formula	system	functional	remark	Ge 2p binding energy shift from the defect-free crystal in the initial-state approximation, for one atom 3.7 Å from the defect centre (lower value of 2 site types at this distance) [eV]	initial-state Ge 2p core-level shift (CLS, binding-energy scale) from pristine bulk for one atom in the shell 3.7 Å from the defect center, higher in value of the shell's 2 site classes [eV]	ΔE_B(Ge 2p) relative to the perfect crystal (initial state, mean of 2 atoms 3.9 Å from the defect centre) [eV]	defect-induced change in the 2p binding energy of one germanium atom 4.0 Å from the center of the defect (initial-state model, relative to the perfect crystal) [eV]	defect-induced change in the 2p binding energy of one germanium atom 4.1 Å from the center of the defect (initial-state model, relative to the perfect crystal) [eV]
diamond-cubic germanium	carbon interstitial (C_i), at the experimental lattice parameters, charge state 0	DFT-r2SCAN	such values missed their lab check; the ground state's spin is unsure; one k-point can split like atoms by about 0.3 eV	-0.06	0.09	0.17	-0.08	0.02